DFT results

Task: estimate the PET-OMAD-S (machine-learned potential) result for orthorhombic IrPtSi$_{2}$ [#31] (+1% [100] uniaxial strain).
Answer: atomic volume 14.5 Å³/atom

Task: estimate the DFT (PBEsol) result for orthorhombic Ta$_{2}$MoRu$_{3}$Si$_{3}$ [#38].
Answer: atomic volume 14.2 Å³/atom